| formula | space group | method | tuned share of exact exchange at short range [%] | spread of the Wannier function that it's tuned on [Å²] |
|---|---|---|---|---|
| Sr2YNbO6 | P21/c | an optimally tuned hybrid (PBE-based) | 24.7 | 1.28 |
| KTlAg₂S₂ | #129 | an optimally tuned hybrid (PBE-based) | 26.2 | 2.33 |
| Mg2GeO4 | Fd-3m | an optimally tuned hybrid (PBE-based) | 31.7 | 0.86 |
| BiCdO2I | Amm2 | an optimally tuned hybrid (PBE-based) | 37.2 | 2.81 |